Calculations on tetragonal Y2Pt4In3Si (space group P-4m2, tetragonal) with r²SCAN yield a 5p orbital population per In atom (occupied states) of 2.2, a band center ε_5p − EF of occupied In states of -3.44 eV, a 3p orbital population per Si atom (occupied states) of 2.9 and a band center ε_3p − EF of occupied Si states of -3.87 eV.
Calculations on cubic La2CuZn (space group Fm-3m, cubic) with r²SCAN yield a 5d orbital population per La atom (occupied states) of 2.5, a band center ε_5d − EF of occupied La states of -1.72 eV, a 4f orbital population per La atom (occupied states) of 0.2, a band center ε_4f − EF of occupied La states of -1.15 eV, a 3d orbital population per Cu atom (occupied states) of 9.7 and a band center ε_3d − EF of occupied Cu states of -2.88 eV.
With r2SCAN+rVV10, we obtain for monoclinic SbTe2Se6 (space group C2/m, monoclinic) a 5s orbital population per Sb atom (occupied states) of 1.8, a band center ε_5s − EF of occupied Sb states of -9.07 eV, a 5p orbital population per Sb atom (occupied states) of 2.5, a 5s orbital population per Te atom (occupied states) of 2.0, a band center ε_5s − EF of occupied Te states of -11.69 eV and a 5p orbital population per Te atom (occupied states) of 3.2.
Calculations on triclinic Ba2Co4O7Cl (space group P-1, triclinic) with r2SCAN+U yield a 5p orbital population per Ba atom (occupied states) of 5.9, a band center ε_5p − EF of occupied Ba states of -12.32 eV, a 3d orbital population per Co atom (occupied states) of 7.1, a band center ε_3d − EF of occupied Co states of -3.28 eV, a 3p orbital population per Cl atom (occupied states) of 5.8 and a band center ε_3p − EF of occupied Cl states of -4.10 eV.